DFT results

With r2SCAN + SOC, we obtain for Rb2CdSnCl6 (No. 148) a valence-band spin splitting of 0.00 meV, a valence-band linear Rashba/Dresselhaus spin-splitting coefficient of 0.00 eV Å, a conduction-electron spin splitting of 0.00 meV and a conduction band spin splitting parameter αc of 0.00 eV Å.
Calculations on MoSeS3Cl (No. 2) with r2SCAN + SOC yield a valence-band spin splitting of 0.00 meV, a valence-band linear Rashba/Dresselhaus spin-splitting coefficient of 0.00 eV Å, a conduction-electron spin splitting of 0.00 meV and a conduction band spin splitting parameter αc of 0.00 eV Å.
With r2SCAN + SOC, we obtain for Ca4AsTe2Cl (No. 10) a valence-band spin splitting of 0.00 meV, a valence-band linear Rashba/Dresselhaus spin-splitting coefficient of 0.00 eV Å, a conduction-electron spin splitting of 0.00 meV and a conduction band spin splitting parameter αc of 0.00 eV Å.
With r2SCAN + SOC, we obtain for Na4AgCl5 (No. 71) a valence-band spin splitting of 0.00 meV, a valence-band linear Rashba/Dresselhaus spin-splitting coefficient of 0.00 eV Å, a conduction-electron spin splitting of 0.00 meV and a conduction band spin splitting parameter αc of 0.00 eV Å.
With r2SCAN + SOC, we obtain for Nb3SBr7 (P3m1) a valence-band spin splitting of 3 meV, a conduction-electron spin splitting of 5 meV and a conduction band spin splitting parameter αc of 0.06 eV Å.
With r2SCAN + SOC, we obtain for ordered Hg0.5Cd0.5O (No. 12) a valence-band spin splitting of 0.00 meV, a valence-band linear Rashba/Dresselhaus spin-splitting coefficient of 0.00 eV Å, a conduction-electron spin splitting of 0.00 meV and a conduction band spin splitting parameter αc of 0.00 eV Å.
Calculations on KPt2S3 (No. 166) with r2SCAN + SOC yield a valence-band spin splitting of 0.00 meV, a valence-band linear Rashba/Dresselhaus spin-splitting coefficient of 0.00 eV Å, a conduction-electron spin splitting of 0.00 meV and a conduction band spin splitting parameter αc of 0.00 eV Å.
Calculations on KNbS6 (No. 9) with r2SCAN + SOC yield a valence-band spin splitting of 5 meV and a conduction-electron spin splitting of 12 meV.
With r2SCAN + SOC, we obtain for C10H18BrNO4S (No. 4) a valence-band spin splitting of 1 meV and a conduction-electron spin splitting of 0.00 meV.
Calculations on Li4Sc3SbS8 (No. 166) with r2SCAN + SOC yield a valence-band spin splitting of 0.00 meV, a valence-band linear Rashba/Dresselhaus spin-splitting coefficient of 0.00 eV Å, a conduction-electron spin splitting of 0.00 meV and a conduction band spin splitting parameter αc of 0.00 eV Å.
Calculations on Rb2CdZn2O4 (No. 12) with r2SCAN + SOC yield a valence-band spin splitting of 0.00 meV, a valence-band linear Rashba/Dresselhaus spin-splitting coefficient of 0.00 eV Å, a conduction-electron spin splitting of 0.00 meV and a conduction band spin splitting parameter αc of 0.00 eV Å.
With r2SCAN + SOC, we obtain for Cd3GeO5 (No. 129) a valence-band spin splitting of 0.00 meV, a valence-band linear Rashba/Dresselhaus spin-splitting coefficient of 0.00 eV Å, a conduction-electron spin splitting of 0.00 meV and a conduction band spin splitting parameter αc of 0.00 eV Å.
Calculations on Bi7Ta3O18 (No. 1) with r2SCAN + SOC yield a valence-band spin splitting of 9 meV, a valence-band linear Rashba/Dresselhaus spin-splitting coefficient of 0.06 eV Å, a conduction-electron spin splitting of 21 meV and a conduction band spin splitting parameter αc of 0.18 eV Å.
With r2SCAN + SOC, we obtain for C14H13N5O5 (No. 2) a valence-band spin splitting of 0.00 meV, a valence-band linear Rashba/Dresselhaus spin-splitting coefficient of 0.00 eV Å, a conduction-electron spin splitting of 0.00 meV and a conduction band spin splitting parameter αc of 0.00 eV Å.
Calculations on PbHgIn2I4 (No. 12) with r2SCAN + SOC yield a valence-band spin splitting of 0.00 meV, a valence-band linear Rashba/Dresselhaus spin-splitting coefficient of 0.00 eV Å, a conduction-electron spin splitting of 0.00 meV and a conduction band spin splitting parameter αc of 0.00 eV Å.
Calculations on NaLaCdCl6 (P-31c) with r2SCAN + SOC yield a valence-band spin splitting of 0.00 meV, a valence-band linear Rashba/Dresselhaus spin-splitting coefficient of 0.00 eV Å, a conduction-electron spin splitting of 0.00 meV and a conduction band spin splitting parameter αc of 0.00 eV Å.
Calculations on AlSnF5 (No. 71) with r2SCAN + SOC yield a valence-band spin splitting of 0.00 meV, a valence-band linear Rashba/Dresselhaus spin-splitting coefficient of 0.00 eV Å, a conduction-electron spin splitting of 0.00 meV and a conduction band spin splitting parameter αc of 0.00 eV Å.
Calculations on TlBaSCl (No. 160) with r2SCAN + SOC yield a valence-band spin splitting of 0.00 meV, a valence-band linear Rashba/Dresselhaus spin-splitting coefficient of 0.08 eV Å, a conduction-electron spin splitting of 0.00 meV and a conduction band spin splitting parameter αc of 0.09 eV Å.
Calculations on Rb2Pa2O5F2 (I4/mmm) with r2SCAN + SOC yield a valence-band spin splitting of 0.00 meV, a valence-band linear Rashba/Dresselhaus spin-splitting coefficient of 0.00 eV Å, a conduction-electron spin splitting of 0.00 meV and a conduction band spin splitting parameter αc of 0.00 eV Å.
With r2SCAN + SOC, we obtain for CsCaAsO4 (No. 11) a valence-band spin splitting of 0.00 meV, a valence-band linear Rashba/Dresselhaus spin-splitting coefficient of 0.00 eV Å, a conduction-electron spin splitting of 0.00 meV and a conduction band spin splitting parameter αc of 0.00 eV Å.
With r2SCAN + SOC, we obtain for C14H14FNO2 (No. 2) a valence-band spin splitting of 0.00 meV, a valence-band linear Rashba/Dresselhaus spin-splitting coefficient of 0.00 eV Å, a conduction-electron spin splitting of 0.00 meV and a conduction band spin splitting parameter αc of 0.00 eV Å.
With r2SCAN + SOC, we obtain for Y4Si2O7S3 (I41/amd) a valence-band spin splitting of 0.00 meV, a valence-band linear Rashba/Dresselhaus spin-splitting coefficient of 0.00 eV Å, a conduction-electron spin splitting of 0.00 meV and a conduction band spin splitting parameter αc of 0.00 eV Å.
With r2SCAN + SOC, we obtain for Cu2C4N2H4SI2 (No. 2) a valence-band spin splitting of 0.00 meV, a valence-band linear Rashba/Dresselhaus spin-splitting coefficient of 0.00 eV Å, a conduction-electron spin splitting of 0.00 meV and a conduction band spin splitting parameter αc of 0.00 eV Å.
With r2SCAN + SOC, we obtain for C14H11ClN2OS (No. 2) a valence-band spin splitting of 0.00 meV, a valence-band linear Rashba/Dresselhaus spin-splitting coefficient of 0.00 eV Å, a conduction-electron spin splitting of 0.00 meV and a conduction band spin splitting parameter αc of 0.00 eV Å.
Calculations on YSiTe3 (No. 162) with r2SCAN + SOC yield a valence-band spin splitting of 0.00 meV, a valence-band linear Rashba/Dresselhaus spin-splitting coefficient of 0.00 eV Å, a conduction-electron spin splitting of 0.00 meV and a conduction band spin splitting parameter αc of 0.00 eV Å.
With r2SCAN + SOC, we obtain for SbPO4 (No. 63) a valence-band spin splitting of 0.00 meV, a valence-band linear Rashba/Dresselhaus spin-splitting coefficient of 0.00 eV Å, a conduction-electron spin splitting of 0.00 meV and a conduction band spin splitting parameter αc of 0.00 eV Å.
Calculations on γ0-Li2ZnSiO4 with r2SCAN + SOC yield a valence-band spin splitting of 0.00 meV, a valence-band linear Rashba/Dresselhaus spin-splitting coefficient of 0.00 eV Å, a conduction-electron spin splitting of 0.00 meV and a conduction band spin splitting parameter αc of 0.00 eV Å.
Calculations on fluoro-tremolite Ca2Mg5Si8O22F2 with r2SCAN + SOC yield a valence-band spin splitting of 0.00 meV, a valence-band linear Rashba/Dresselhaus spin-splitting coefficient of 0.00 eV Å, a conduction-electron spin splitting of 0.00 meV and a conduction band spin splitting parameter αc of 0.00 eV Å.
With r2SCAN + SOC, we obtain for InAlN2 (Pmc21) a valence-band spin splitting of 0.00 meV and a conduction-electron spin splitting of 0.00 meV.
With r2SCAN + SOC, we obtain for LiPbPO4 (No. 33) a valence-band spin splitting of 0.00 meV, a valence-band linear Rashba/Dresselhaus spin-splitting coefficient of 0.07 eV Å, a conduction-electron spin splitting of 0.00 meV and a conduction band spin splitting parameter αc of 0.11 eV Å.
Calculations on Fr2BaP2O6 (R-3m) with r2SCAN + SOC yield a valence-band spin splitting of 0.00 meV, a valence-band linear Rashba/Dresselhaus spin-splitting coefficient of 0.00 eV Å, a conduction-electron spin splitting of 0.00 meV and a conduction band spin splitting parameter αc of 0.00 eV Å.
With r2SCAN + SOC, we obtain for CsRbZnSn (No. 11) a valence-band spin splitting of 0.00 meV, a valence-band linear Rashba/Dresselhaus spin-splitting coefficient of 0.00 eV Å, a conduction-electron spin splitting of 0.00 meV and a conduction band spin splitting parameter αc of 0.00 eV Å.